LDA run on ordered Ti0.5Hf0.5Ir (space group P4/mmm) finished: energy of formation = -0.87 eV/atom
HSE06 run on Tl3La3S3Te2Se (space group Cm) finished: energy of formation = -1.55 eV/atom
r2SCAN+rVV10+SOC run on InSb3Se2Te4 (space group R3m) (remark: doubtful: it includes the strain energy of another functional's geometry) finished: energy of formation = -0.26 eV/atom
LDA run on SnLa4Se2S (space group I4/mmm) (remark: doubtful: it includes the strain energy of another functional's geometry) finished: energy of formation = -1.75 eV/atom